DFT results

Within CCSD(T)//ωB97X-D3(BJ), the gas-phase ligand-exchange reaction MoOF4 + BH3 → MoH(O)F3 + BH2F (remark: not checked against measurements) is found to have a heat of reaction ΔH at 298 K of -39.7 kJ/mol.

vacant O site near the junction of Si2N2O with the (001) surface of Si (d = 2.8 Å from interface 2 into a-Si2N2O, local coordination 2 × Si) was studied in TASK (remark: one site in one model; one charge is only metastable; the same calculation in HSE06 missed its lab check), where its thermodynamic charge-state transition energy (+2/0) from the top of the silicon valence band equals -0.02 eV and its thermodynamic charge-state transition energy (+1/0) from the top of the silicon valence band equals -0.57 eV.

solid Sn(tBu)2(C5H4NSe)2 (C5H4NSe has SMILES [Se-]c1ccccn1) (molecular crystal, space group C2, 1 formula unit per primitive cell) was studied in rev-vdW-DF2 (remark: this method missed its lab check on differences between like compounds), where its zero-point contribution to ΔH_sub equals -1.2 kJ/mol.

The H interstitial next to C at a substitutional site (H(i)–C(Ge)) in germanium (net magnetization 1 μB (q = 0), 0 μB (q = -1), metastable geometry for q = -1) was studied in DD-r2SCAN + one-dimensional multiphonon theory with HSE06 coupling (remark: such values missed their lab check badly, and real capture can be far faster), where its σn (direct multiphonon, 300 K, q = 0) equals 3.8e-14 cm².

near-interfacial H_i defect in an a-HfO2/a-InGa3Zn2O8 stack (d = 0.6 Å from interface 2 into a-InGa3Zn2O8, bonding: 1 O (q = +1), 1 Ga + 1 Hf (q = -1), EF = VBM of a-InGa3Zn2O8, reference: molecular H2) was studied in HISS (remark: one site in one model; not checked against measurements), where its defect formation energy in charge state +1 equals -3.67 eV, its defect formation energy in charge state 0 equals 2.56 eV and its defect formation energy in charge state -1 equals 4.24 eV.

Within a collision-limit estimate on ωB97M(2)//PBE0-D3(BJ), the gas-phase reaction ZnH(nPr) → ZnH + nPr (remark: not checked against measurements) is found to have a log10(k∞,max/s⁻¹) at 200 °C of -14.1, a log10(k∞,max/s⁻¹) at 300 °C of -8.5 and a log10(k∞,max/s⁻¹) at 400 °C of -4.6.

An In atom (bonded to 6 O; 3.75 Å from the defect) at an O vacancy (charge 0; the missing O was bonded to 3 In and 1 Ga; nearest metals Ga at 1.8 Å, In at 2.0 Å, In at 2.3 Å, In at 2.6 Å and Ga at 3.6 Å) in amorphous InGaZnO4 was studied in r2SCAN (remark: such values missed their lab check, which had only other elements; a learned potential made the glass; it may ionize in a larger cell), where its QCC C_Q for In-115 equals 151 MHz and its quadrupole asymmetry parameter η equals 0.36.

Within r2SCAN, an O atom (bonded to 4 In; 2.99 Å from the defect) at an O vacancy holding one H (charge +1; as H on metal; the missing O was bonded to 3 In; nearest metals In at 2.0 Å, In at 2.1 Å, In at 2.5 Å, Ga at 3.2 Å and In at 3.5 Å) in amorphous In-Ga oxide (In:Ga = 1:1) (remark: not checked against measurements; a learned potential made the glass; without the cell's charged background, about 0.2 eV higher per unit of positive charge; with the core hole its sign may differ) is found to have an O 1s binding energy shift without final-state effects, relative to the O average in the defect-free film of 0.18 eV and an initial-state chemical shift of the O 1s XPS binding energy from the same atom's defect-free value of 0.12 eV.

Within r2SCAN, interstitial O near the interface of amorphous HfO2 on amorphous InGaZnO4 (0.5 Å into the amorphous HfO2 from interface 1, bonded to 1 Hf + 1 O + 1 Zn at charge 0, bonded to 1 Hf + 1 In + 1 Zn at charge -2, Fermi level at the VBM of amorphous InGaZnO4, against O2 molecules) (remark: one site in one model; its depth differs with its charge; not checked against measurements) is found to have a defect formation energy in charge state -1 of 1.89 eV.

Within ωB97M-V//ωB97X-D3(BJ), dissociative electron attachment to gas-phase ZnCl(NC4H8) forming NC4H8⁻ and ZnCl (ligand: pyrrolidino) (remark: not checked against measurements) is found to have an Eth (thermochemical, 0 K) of 2.29 eV.

Within r2SCAN, an In atom (neighbours O at 2.12, 2.12, 2.15 and 2.36 Å; nearest metal Zn at 2.91 Å; 1.93 Å from the defect) with the most spin in its sphere at an O vacancy (charge +1; the missing O was bonded to 1 In and 3 Zn; nearest metals In at 1.9 Å, Zn at 2.0 Å, Zn at 2.1 Å, Zn at 2.3 Å and Zn at 3.4 Å) in a-In-Zn-O (cation ratio In:Zn = 1:3) (remark: not checked against measurements; a learned potential made the glass; it may ionize in a larger cell; this method's Ga and In couplings were 30 to 70% too small in two measured radicals; the isotropic part lacks core polarization; this form is never the stable one in HSE06) is found to have a ¹¹⁵In Fermi contact hyperfine coupling of 3084 MHz, a ¹¹⁵In A-tensor principal value (smallest by absolute value) of 3010 MHz, an intermediate-magnitude principal value of the ¹¹⁵In hyperfine tensor of 3013 MHz and a principal ¹¹⁵In hyperfine coupling constant of greatest magnitude of 3228 MHz.

Within PBEsol, the coincidence interface of Cu(111) with Ru(0001) (surface cell ratio 13:12, misorientation 16.1°, Ru strain ε1 = -2.7%, ε2 = -2.7%) (remark: the same calculation in r2SCAN missed its lab check; an idealized interface) is found to have a W_adh of 3.51 J/m2.

The O interstitial next to Zn at a substitutional site (O(i)–Zn(Si)) in elemental silicon (charge 0, atom: Zn with 1 O at 2.05 Å and 2 Si at 2.27 Å, part of the defect) was studied in PBEsol ΔSCF on r2SCAN geometries (remark: such values missed their lab check, which had only other elements; one k-point can split like atoms by about 0.3 eV), where its Zn 2p binding energy minus that of zinc substituting for silicon in charge state -2 equals 1.38 eV.

Within LDA, Pca2₁ Hf0.5Zr0.5O2 with 3.12% Mn on cation sites, compensated by vacancies on 1.56% of O sites (fully relaxed (zero stress), one Zr16Hf15MnO63 SQS realization, single ferroelectric domain, Voigt axes 1 ∥ long lattice vector and 3 ∥ P counted from fluorite) (remark: not checked against measurements) is found to have a d33 piezoelectric coefficient of -2.7 pm/V, a d31 piezoelectric coefficient of -0.8 pm/V, a d32 piezoelectric coefficient of -2.6 pm/V, a d15 piezoelectric coefficient of -1.6 pm/V, a d24 piezoelectric coefficient of 8.8 pm/V and an effective d33,f of a film clamped by its substrate, along c of -3.88 pm/V.

Within optB88-vdW//rev-vdW-DF2, H2 on F-precovered Ir(111) (7.8 F/nm²) (slab area 1.03 × 10⁻¹⁴ cm² per cell) (remark: the same calculation in rev-vdW-DF2 missed its lab check on clean surfaces; an adsorbed state may be short-lived) is found to have an adsorption energy E_ads (negative = bound) of -0.65 eV.

Within HSE06 on r2SCAN geometries, an O atom (bonded to 1 In and 3 Zn; 3.14 Å from the defect) at an O vacancy holding two H (charge +2; as one H on metal and a hydroxyl; the missing O was bonded to 4 In; nearest metals In at 1.9 Å, In at 2.2 Å, In at 2.3 Å, In at 2.3 Å and Zn at 3.5 Å) in a-In-Zn-O (cation ratio In:Zn = 1:1) (remark: such values missed their lab check; a learned potential made the glass) is found to have a ¹⁷O NMR quadrupolar coupling parameter C_Q of -1.68 MHz.

Within optB88-vdW//rev-vdW-DF2, CH3C(O)CC(CH3)O on Al/Rh-terminated RhAl(110) (remark: the same calculation in rev-vdW-DF2 missed its lab check) is found to have a ΔE_form with CH4, H2O and H2 gases as the energy reference of 4.14 eV.

dissociative electron attachment to gas-phase SiI2 yielding I⁻ and SiI was studied in B2GP-PLYP-D3(BJ)//ωB97X-D3(BJ) (remark: not checked against measurements), where its Eth (thermochemical, 0 K) equals -0.08 eV.

Hg on Hf's site in monoclinic HfO2 [P21/c] (in its lowest form at each charge) was studied in HSE06 (remark: the supercell may bias an open shell's anisotropy; a charge isn't stable at this strain; not checked against measurements), where its defect level E(0/-1) − Ev, hydrostatic strain with ΔV/V₀ = +1.5% equals 1.401 eV and its ε(0/-1) − E_VBM at +2% biaxial (001) strain equals 1.462 eV.

Within ωB97M-V//ωB97X-D3(BJ), the breakup of the free negative ion OsOCl3⁻ into OsCl3⁻ and O fragments (remark: not checked against measurements) is found to have a 0 K dissociation energy of 5.28 eV.

the Sc–Hg pair (neutral atoms, isolated) (lowest-energy state found, with respect to the isolated atoms) was studied in scalar-relativistic Hartree-Fock (remark: not checked against measurements), where its energy relative to the separated atoms at R = 0.7 Å equals 735.2 eV, its energy relative to the separated atoms at R = 0.8 Å equals 437.8 eV, its energy relative to the separated atoms at R = 0.9 Å equals 271.8 eV, its energy relative to the separated atoms at R = 1 Å equals 174.9 eV, its energy relative to the separated atoms at R = 1.1 Å equals 115.5 eV and its energy relative to the separated atoms at R = 1.2 Å equals 77.87 eV.

An O atom (bonded to 1 In and 3 Zn at 1.99 to 2.16 Å) in amorphous mixed oxide of indium, gallium and zinc in the atomic proportions 2:1:3 (pristine, quenched model 1) was studied in LAK on r2SCAN geometries (remark: such values missed their lab check; a learned potential made the glass), where its ¹⁷O NMR quadrupolar coupling parameter C_Q equals -2.58 MHz.

the gas-phase reaction ScMe3 → ScMe2 + Me was studied in a collision-limit estimate on PBE0-D3(BJ) (remark: not checked against measurements), where its log10(k∞,max/s⁻¹) at 200 °C equals -13.4, its log10(k∞,max/s⁻¹) at 300 °C equals -8.2 and its log10(k∞,max/s⁻¹) at 400 °C equals -4.4.

Within LAK, W3CoB3 [Cmcm] (structure optimized with r2SCAN, axes chosen so that c > b > a) is found to have a Sharvin conductance per unit area through the (001) plane of 0.509 ×10¹⁵ S/m², a Sharvin conductance per unit area through the (100) plane of 0.433 ×10¹⁵ S/m², a Sharvin conductance per unit area through the (010) plane of 0.333 ×10¹⁵ S/m², a Sharvin conductance per unit area through the (110) plane of 0.426 ×10¹⁵ S/m², a Sharvin conductance per unit area through the (101) plane of 0.441 ×10¹⁵ S/m² and a Sharvin conductance per unit area through the (011) plane of 0.417 ×10¹⁵ S/m².